Calculated properties

When the (1 0 0) facet of tetragonal YbFe2Ge2 (#139) (3.9 Å film) is calculated with SevenNet-l3i5 (machine-learned potential), the E_surf is 1.24 J m-2. When tetragonal PrCu2Ge2 (#139) is calculated with DFT-r2SCAN, the volume per atom is 17.7 A^3/atom. When In substituting for Zn (site 3 of 6) in Mg2Zn6S7Se (P3m1) (1 in 18) is calculated with DD-PBE0 (remark: doubtful), the total spin moment ms of the cell is 0.500 μ_B and the largest local magnetic moment (spin contribution) is 0.150 μ_B. When the (1 0 1) facet of tetragonal Sc5Si3 (#140) (4.8 Å film) is calculated with r2SCAN+rVV10, the electronic density of states near the Fermi level (within about 0.2 eV) is 1.133 states/eV per atom. We ran DFT-HSE06 on LiCdBO3 (P-6) and found that its calculated largest energy gap near the Fermi level is 3.880 eV and its calculated highest occupied to lowest unoccupied eigenvalue gap is 3.880 eV. We ran TM on a neutral ruthenium-site vacancy (V(Ru)) (next to 2 Nb and 6 Ti) in tetragonal Ti3Ta2NbRu6 (#99) (24-atom cell) and found that its electronic density of states near the Fermi level (within about 0.4 eV) is 0.730 states/eV per atom. When orthorhombic LiSrP (#62) is calculated with PET-OMAD-S (machine-learned potential), the θD from the mean sound velocity is 353.0 K. We ran DFT-r2SCAN on the (11-20) surface of MgLaAu2Zn2 (P-3m1) (6.7 Å film) and found that its electronic density of states near the Fermi level (within about 0.2 eV) is 0.622 states/eV per atom. When a neutral titanium-site vacancy (V(Ti)) (7-fold site) in monoclinic Zr3Ti4NiSi8 (#6) (32-atom cell, from the pure elements) is calculated with PET-MAD-S 1.6 (machine-learned potential), the E_f is 3.31 eV. When a neutral hydrogen-site vacancy (V(H)) in hexagonal CsH (cesium hydride) (#194) (36-atom cell) is calculated with DFT-r2SCAN, the total spin moment ms of the cell is 1 μ_B and the largest local magnetic moment (spin contribution) is 0.023 μ_B. We ran DFT-r2SCAN on a chlorine dopant on a copper site (Cl(Cu)) in rhombohedral perovskite LaCuO3 (1 in 8) and found that its electronic density of states near the Fermi level (within about 0.4 eV) is 0.168 states/eV per atom. We ran vdW-DF-C09 on a lanthanum dopant on a molybdenum site (La(Mo)) in D019 MoIr3 (1 in 6) and found that its electronic density of states near the Fermi level (within about 0.4 eV) is 0.598 states/eV per atom.